crystal  space group  case  method  remark  result
LuAlO$_3$ (LuAP)  Imma  -  r2SCAN meta-GGA  -  longest distance from O to its first shell of neighbours 1.920 Å
KBiHf$_2$O$_6$  Pmm2  uniaxial strain ε = +3% along [100]  DFT (PBEsol)  -  longest distance from O to its first shell of neighbours 2.756 Å; mean transverse strain -0.592 %
MgCdZn$_2$O$_4$  Amm2  (001) biaxial strain, ε = -1.2%  DFT (PBE)  -  longest distance from O to its first shell of neighbours 2.246 Å; strain normal to the (001) plane 1.174 %
ScCu$_2$InO$_4$  C2/m  (001) biaxial strain, ε = -1.5%  DFT (PBEsol)  -  longest distance from O to its first shell of neighbours 1.808 Å; strain normal to the (001) plane 1.718 %
Sr2ZnWO6  P21/c  -2% biaxial strain in the (001) plane  DFT-LDA  -  longest distance from O to its first shell of neighbours 2.125 Å; strain normal to the (001) plane 2.519 %
shcherbinaite (vanadium(V) oxide)  -  (100) biaxial strain, ε = +3%  r2SCAN meta-GGA  -  longest distance from O to its first shell of neighbours 2.103 Å; strain normal to the (100) plane -1.926 %
Mg$_2$Zn$_3$O$_5$  Imm2  -  DFT (PBEsol)  -  longest distance from O to its first shell of neighbours 1.984 Å
GeSiO$_4$  P2$_1$2$_1$2  (100) biaxial strain, ε = -1.2%  DFT (PBEsol)  -  longest distance from O to its first shell of neighbours 1.935 Å; strain normal to the (100) plane 0.936 %
TaNbO5  P21/m  -2.4% uniaxial strain along [010]  DFT (PBE)  -  longest distance from O to its first shell of neighbours 2.193 Å; mean transverse strain 0.468 %
Ti$_3$NbO$_8$  P2/m  (100) biaxial strain, ε = -1.5%  DFT (PBE)  doubtful  longest distance from O to its first shell of neighbours 2.034 Å
SnWO$_5$  Pm  (001) biaxial strain, ε = +0.8%  DFT (PBEsol)  -  longest distance from O to its first shell of neighbours 2.159 Å; strain normal to the (001) plane -0.192 %
ZrTi3O8  C222  +2% uniaxial strain along [001]  DFT (PBE)  -  longest distance from O to its first shell of neighbours 2.122 Å; mean transverse strain -0.830 %
LaScAl$_2$O$_6$  Imm2  at 3 gigapascals  DFT (PBEsol)  -  longest distance from O to its first shell of neighbours 2.132 Å; change in volume -1.449 %
La2TaAsO8  Cm  -2% biaxial strain in the (001) plane  DFT (PBEsol)  -  longest distance from O to its first shell of neighbours 1.984 Å; strain normal to the (001) plane 2.807 %
BaPbZr$_2$O$_6$  Amm2  -  DFT (PBEsol)  -  longest distance from O to its first shell of neighbours 2.357 Å
SiGe3O8  C2  -1% uniaxial strain along [010]  r2SCAN meta-GGA  -  longest distance from O to its first shell of neighbours 1.750 Å; mean transverse strain 0.189 %
HfTi3O8  Cm  +2.4% biaxial strain in the (001) plane  DFT (PBEsol)  -  longest distance from O to its first shell of neighbours 2.444 Å; strain normal to the (001) plane -2.151 %
MgCdGa2Al2O8  Imm2  -1% uniaxial strain along [100]  r2SCAN meta-GGA  -  longest distance from O to its first shell of neighbours 2.096 Å; mean transverse strain 0.280 %
InCu7O4  C2/m  +0.75% biaxial strain in the (001) plane  r2SCAN meta-GGA  -  longest distance from O to its first shell of neighbours 1.859 Å; strain normal to the (001) plane -1.234 %
Hf$_2$S$_3$O  P2$_1$  (001) biaxial strain, ε = -1.2%  DFT (PBE)  -  longest distance from O to its first shell of neighbours 2.108 Å; strain normal to the (001) plane 0.958 %
W$_2$TeO$_9$  Cmmm  at 2.5 gigapascals  DFT (PBE)  -  longest distance from O to its first shell of neighbours 1.920 Å; change in volume -1.469 %
ScAlO$_3$ (scandium aluminate)  Cm  uniaxial strain ε = -3.6% along [001]  DFT (PBEsol)  -  longest distance from O to its first shell of neighbours 2.141 Å; mean transverse strain 0.660 %
Ti2N2O  Cmc21  +1.5% biaxial strain in the (010) plane  DFT (PBEsol)  -  longest distance from O to its first shell of neighbours 1.821 Å; strain normal to the (010) plane -2.468 %
TiHfO$_4$  Cmmm  (001) biaxial strain, ε = -0.8%  DFT (PBEsol)  -  longest distance from O to its first shell of neighbours 2.073 Å; strain normal to the (001) plane 0.548 %